Calculated properties

According to r2SCAN+rVV10, tetragonal zinc monosulfide [No. 136] has an energy of formation of -0.92 eV per atom. In experiments on ZnS (phase not stated), the formation enthalpy is -205.6 kJ/mol (298 K). At the r2SCAN level, monoclinic Ba$_{5}$GeN$_{2}$ [No. 11] shows an energy of formation of -0.59 eV per atom. At the r2SCAN+rVV10 level, trigonal LuMgTiH$_{7}$ [No. 147] shows an energy of formation of -0.46 eV per atom. At the r2SCAN level, orthorhombic BaY$_{2}$TiO$_{6}$ [No. 36] shows an energy of formation of -3.53 eV per atom.